Calculated properties

Formula	Symmetry	Case	Functional	Remark	Vertical excitation energy from the defect level to the CBM, initial charge state -4 [eV]
monoclinic HfO2	P21/c	Rh on Hf's site, net spin 0 μB at charge -3 and 1 μB at charge -4, in a metastable form at charge -3	HISS	a lower electronic state was found; one charge is never the lowest (negative U); such values missed their lab check	2.53